ZrN (Cmcm, No. 63), V_Zr⁰, (10-10)-oriented, in-plane biaxial strain of +2.25%, supercell size 32 atoms
functional: DFT-PBE
mean outward NN displacement Δr around the defect: 0.120 Å
largest atomic shift in the host crystal: 0.128 Å

Cd2PCl (11-20) surface (P3m1, No. 156), 6.5 Å thick film
functional: DFT-PBEsol
mean nearest-neighbour distance: 2.481 Å
slab thickness between the outermost nuclei: 4.878 Å
shortest interatomic distance d_min: 2.414 Å

BaCuCoAs2 (100) surface (I-4m2, No. 119), 6.2 Å thick film
functional: DFT-PBE
WF: 3.1 eV

Ba2TaSnO6 (Fm-3m, No. 225)
functional: MACE-MPA-0 (machine-learned potential)
remark: doubtful: the cell and its end members may not have kept one structure
alloy formation enthalpy from the Pm-3m parent compounds BaSnO3 and BaTaO3: -31.63 meV per atom

GdPd2P2 (I4/mmm)
functional: DFT-r2SCAN
remark: doubtful
electronic DOS in a window of about ±0.2 eV centered on the Fermi energy: 0.262 states/eV per atom
spin polarization near the Fermi level: -2.35 %

hexagonal CdH2O2, nanosheet, 2-layer
functional: HSE06@PBE
ionization potential: 5.6 eV

ordered Hf0.25Zr0.75Se2 (P-3m1, No. 164), nanosheet, 3-layer
functional: PBE+D3(BJ)
remark: doubtful: the gap is so narrow that the bands may be inverted
hole eff. mass (directional harmonic avg.): 0.177 m₀

RbNa3Li4O4 (Pm, No. 6)
functional: DFT-PBEsol
remark: doubtful
hole eff. mass (directional harmonic avg.): 3.182 m₀